intermetallic HfMnIrRh [F4̄3m] / PBEsol / lattice constant a 6.262 Å
intermetallic PtPd₃Ni₄ [C2/m], Au_Pd (next to 8 Ni and 4 Pd), 1-in-12 replacement / r2SCAN (remark: doubtful: the cells may differ in a second way, such as a distortion that only some of them made, so their differences needn't come from the stated change) / lattice constant a 5.427 Å / lattice constant b 5.405 Å / lattice constant c 7.651 Å / change in volume per atom 0.889 %
Cd5STe4 [Cm] / r2SCAN / lattice constant a 15.06 Å / lattice constant b 4.547 Å / lattice constant c 11.12 Å
HfSbS4, F substituting for S (next to 2 Hf and 1 Sb) in a sheet, 1 in 24 / r2SCAN / lattice constant a 3.658 Å / lattice constant b 6.545 Å / height between the outermost atoms 3.216 Å / mean distance from the doped site to its 3 nearest neighbours 2.419 Å / change in area per atom 0.223 %
intermetallic Mg₂RuIn [P6₃/mmc], Sn_In, 1-in-8 replacement / r2SCAN / lattice constant a 4.609 Å / lattice constant c 8.397 Å / mean distance from the doped site to its 3 nearest neighbours 2.615 Å / change in volume per atom 0.056 %
MoSi2-type Au2Al [I4/mmm] / r2SCAN / lattice constant a 3.334 Å / lattice constant c 8.840 Å
Ca2Ag6Zn [P-3m1], Ni substituting for Ag, 1 in 18 / r2SCAN / lattice constant a 5.786 Å / lattice constant c 6.180 Å / mean distance from the doped site to its 10 nearest neighbours 2.815 Å / change in volume per atom -1.838 %
Ba2Pt3PdGa4 [C222], Li substituting for Ga (site 2 of 3), 1 in 12 / PBEsol / lattice constant a 6.295 Å / lattice constant b 6.268 Å / lattice constant c 10.36 Å / mean distance from the doped site to its 4 nearest neighbours 2.678 Å / change in volume per atom -0.075 %
Al₆P₂AsSb₃ [P3m1], Sn_Sb (site 1 of 3), 1-in-12 replacement / r2SCAN / lattice constant a 4.119 Å / lattice constant c 20.57 Å / mean distance from the doped site to its 4 nearest neighbours 2.616 Å / change in volume per atom -0.075 %
Ge₂SeTe [Cm] / r2SCAN / lattice constant a 7.653 Å / lattice constant b 4.067 Å / lattice constant c 13.68 Å / β of the conventional cell 103.9 °
Mo₂Ga₂C (molybdenum gallium carbide) [P6₃/mmc], substitutional vanadium impurity at the Mo site, 25% V doping / r2SCAN / lattice constant a 3.005 Å / lattice constant c 17.98 Å / mean distance from the doped site to its 3 nearest neighbours 2.025 Å / change in volume per atom -2.749 %
intermetallic Ir₂Pt [Cmcm] / r2SCAN / lattice constant a 3.864 Å / lattice constant b 11.67 Å / lattice constant c 3.872 Å / density 22.04 g/cm³ / mean distance to the nearest neighbour 2.707 Å / shortest distance between two atoms 2.698 Å
intermetallic MgRh₃In₂ [P3̄m1] / r2SCAN / lattice constant a 4.481 Å / lattice constant c 5.474 Å / density 9.813 g/cm³ / mean distance to the nearest neighbour 2.717 Å / shortest distance between two atoms 2.707 Å
AsO₂ (arsenic dioxide), Se_O (site 1 of 3) in a sheet, 1-in-16 replacement / r2SCAN / lattice constant a 5.025 Å / lattice constant b 7.881 Å / height between the outermost atoms 5.694 Å / mean distance from the doped site to its 2 nearest neighbours 2.380 Å / change in area per atom 2.948 %
Ba₂NH (barium nitride hydride) [P3̄m1] / PBEsol / lattice constant a 3.859 Å / lattice constant c 6.771 Å / density 5.507 g/cm³ / mean distance to the nearest neighbour 2.749 Å / mean distance from Ba to its 6 nearest neighbours 2.802 Å
intermetallic MnFe₄Ni₅ [P4/m] / PBEsol / lattice constant a 5.516 Å / lattice constant c 3.540 Å / density 8.815 g/cm³ / mean distance to the nearest neighbour 2.455 Å / shortest distance between two atoms 2.445 Å
Co₃GaC (cobalt gallium carbide) [Pm3̄m], Al_Ga, 1-in-7 replacement / r2SCAN / lattice constant a 3.694 Å / mean distance from the doped site to its 12 nearest neighbours 2.604 Å / change in volume per atom -0.105 %
UReB3 [P63/mmc], Zr substituting for U, 1 in 6 / r2SCAN / lattice constant a 5.053 Å / lattice constant c 5.078 Å / mean distance from the doped site to its 12 nearest neighbours 2.638 Å / change in volume per atom -0.697 %
MgNi₂AuN (magnesium nickel gold nitride) [P4/mmm], As_N, 16.7% As doping / r2SCAN / lattice constant a 3.825 Å / lattice constant c 4.345 Å / mean distance from the doped site to its 6 nearest neighbours 2.392 Å / change in volume per atom 5.762 %
chalcopyrite cadmium tin arsenide [I4̄2d] / PBEsol (remark: doubtful: the k-mesh, or the interpolation on it, may be too coarse) / lattice constant a 6.170 Å / lattice constant c 11.78 Å; vs measured: a = 6.092 Å (chalcopyrite, X-ray diffraction)
TiAl3-type TaPd₃, Re_Pd (site 2 of 2), 6.67% Re doping / r2SCAN / lattice constant a 3.940 Å / lattice constant c 7.868 Å / mean distance from the doped site to its 12 nearest neighbours 2.767 Å / change in volume per atom 0.568 %
intermetallic Rh₂Al₅ [P6₃/mmc], Ag_Rh (9-fold site), 1-in-8 replacement / r2SCAN / lattice constant a 7.973 Å / lattice constant c 7.797 Å / mean distance from the doped site to its 9 nearest neighbours 2.584 Å / change in volume per atom 1.381 %
Ga₅Al₃P₃As₅ [P3m1], Si_Ga (site 1 of 5), 1-in-15 replacement / r2SCAN / lattice constant a 3.950 Å / lattice constant c 25.88 Å / mean distance from the doped site to its 4 nearest neighbours 2.341 Å / change in volume per atom -0.108 %
intermetallic Rh₇In [Fm3̄m], Ag_In, 1-in-4 replacement / r2SCAN / lattice constant a 7.702 Å / mean distance from the doped site to its 12 nearest neighbours 2.715 Å / change in volume per atom -0.422 %